Computed values

alpha-Al2O3 [R-3c], Hf on Al's site, charge +1, no free-carrier scattering, averaged over directions
functional: HSE06 (partly with r2SCAN force constants) + T-matrix and Boltzmann transport
remark: the same calculation in r2SCAN missed its lab check on dopants that give free carriers; the defect's scattering is probably a little low; may not be converged in the phonon mesh
lattice thermal conductivity at room temperature for a defect concentration of 1 × 10¹⁷ cm⁻³: 37.3 W m⁻¹ K⁻¹
phonon thermal conductivity at room temperature and a defect density of 1 × 10¹⁸ cm⁻³: 36.9 W m⁻¹ K⁻¹
phonon contribution to the thermal conductivity at room temperature with 1 × 10¹⁹ defects per cm³: 34.4 W m⁻¹ K⁻¹
lattice contribution to the thermal conductivity at room temperature with 1 × 10²⁰ defects per cm³: 25.4 W m⁻¹ K⁻¹
lattice thermal conductivity κL (300 K, 1e21 defects/cm³): 10.8 W m⁻¹ K⁻¹